AuNaHPS₄ [P1, triclinic] by optPBE-vdW -> hole mass (harmonic mean over directions) 2.161 m_e, highest zone-centre vibration of the computed cell 2489 cm⁻¹
YKSSe [R3m, rhombohedral] by PET-OMAD-S+D3(BJ) (machine-learned potential) -> shear modulus (Hill average) 30.30 GPa, Young's modulus (Hill average) 74.79 GPa, elastic constant C11 91.14 GPa, elastic constant C12 23.17 GPa, elastic constant C13 29.36 GPa, elastic constant C33 76.30 GPa
In₃Mg [I4/mmm, tetragonal], on the lattice of TiIn3 by HSE06 hybrid DFT (remark: without LO-TO splitting) -> highest zone-center phonon frequency 233 cm⁻¹
AlIn₂Sc₄N₇ [R3m, rhombohedral] by HISS -> calculated band gap 2.68 eV